First-principles data

When Bi₂O₂Se in I4/mmm (+4.5% [001] uniaxial strain) is calculated with MS2, the energy relative to the unstrained cell is 11.46 meV/atom and the uniaxial stress, positive in tension is 4.549 GPa.